Calculated properties

Formula  System  Theory  Remark  Result
unpassivated, adsorbate-free Si(001) surface, 2×1  reaction AsH2C(CH3)3(g) → AsHC(CH3)3* + H* (dissociative adsorption) at neighbouring atoms of two dimers in one row (bare Si and bare Si), 2.36 nm² surface cell  RPBE//r²SCAN+rVV10  r2SCAN+rVV10 missed its lab check on barriers; the path was followed in a higher electronic state  surface reaction barrier from the adsorbed reactant, E$_{act}$ 0.26 eV; energy of the transition state above the separated reactants -0.31 eV; reverse activation energy 0.97 eV
clean InN(0001)-(2×2) with In adatoms  reaction SiH4(g) → SiH3* + H* (dissociative adsorption; SiH3 goes to the In adatom and H to the In rest atom) at an adatom and the nearest rest atom (bare In and bare In), 1.30 nm² surface cell  rev-vdW-DF2//r²SCAN+rVV10  r2SCAN+rVV10 missed its lab check on barriers; other bonds change too  surface reaction barrier from the adsorbed reactant, E$_{act}$ 0.27 eV; reverse activation energy 0.50 eV; E$_{a}$,overall (largest energy increase from any state to a later one) 0.27 eV
Si$_{0.5}$Ge$_{0.5}$(100)-(2×1) with the dangling bond of each dimer atom saturated by one Cl  reaction Cl* + AsH3 → AsH2* + HCl, 1.22 nm² supercell  optB88-vdW//r²SCAN+rVV10  r2SCAN+rVV10 missed its lab check on barriers; one random arrangement of the alloy  E$_{TS}$ − E$_{IS}$, with the adsorbed state as initial state (IS) 1.06 eV; saddle-point energy relative to the isolated reactants 0.85 eV
Hf$_{2}$Si$_{2}$O$_{5}$N$_{2}$ in the amorphous state  reaction Hf-N + H2O → Hf-OH + H-N of one molecule with one Hf-N bond, at the bond with the lowest TS energy found  r²SCAN on r²SCAN+rVV10 geometries  barely checked against measurements; a learned potential made the glass; probably about 0.2 eV too low, to judge by coupled cluster on molecules; the search is unsure in glasses with a metal; the attacked bond doesn't fully break; includes the molecule's move from another atom, where it may react more easily  ΔE‡ relative to the molecule's lowest minimum beside the bond 0.15 eV